Calculated properties

We ran r²SCAN+rVV10 on the (103) surface of Sr7Bi3O2 in I4/mmm (ending in half a plane of Bi over Sr) and found that its work function is 2.54 eV.
We ran r²SCAN on a statistically disordered mixed crystal of La0.5Bi0.5VO4 in I4_1/amd, tetragonal and found that its mixing energy is 3.4 meV/atom, its interaction parameter is 0.081 eV per shared site, its density is 5.41 g/cm³ and its volume above Vegard's law is 0.1 %.